DFT results

With LAK, we obtain for a neutral P vacancy in GaAlNP in R3m (28-atom cell) a calculated widest gap in the density of states around EF of 0.485 eV and a calculated HOMO-LUMO gap of 0.000 eV.